DFT results

According to rev-vdW-DF2, the band of the O-H stretch of weakly hydrogen-bonded OH bonded to Si (the higher in wavenumber of 2 such; 2 modes per cell) at the reacting site before the step O-H* + InMe3 → O-InMe2* + CH4 on OH-terminated α-cristobalite SiO2(101) with 4.9 single Si-OH groups per nm² (cell covering 1.6 square nanometres) (remark: such values missed their lab check in r2SCAN+rVV10) has an intensity-weighted harmonic frequency ΣI_iω_i/ΣI_i of 3622 cm-1.